1. the gas-phase protolysis RhHCl2 + H2 → RhH2Cl + HCl: PW6B95-D3(BJ) on a saddle from the learned potential OrbMol-v2 (remark: not checked against measurements; DFT didn't confirm this saddle) transition-state electronic energy relative to the separated reactants (triplet path) 72.0 kJ/mol
2. gas-phase oxidative addition NbHCp2 + H2O → NbH2Cp2(OH): ωB97M-V on a saddle from the learned potential OrbMol-v2 (remark: not checked against measurements; DFT didn't confirm this saddle) transition-state electronic energy relative to the separated reactants (triplet path) 247.5 kJ/mol
3. vapor-phase conversion of MoBr4 into MoHBr4I via HI oxidative addition: PBE0-D3(BJ) on a saddle from the learned potential OrbMol-v2 (remark: not checked against measurements; DFT didn't confirm this saddle) transition-state electronic energy relative to the separated reactants (singlet path) 91.8 kJ/mol, transition-state electronic energy relative to the separated reactants (triplet path) 127.0 kJ/mol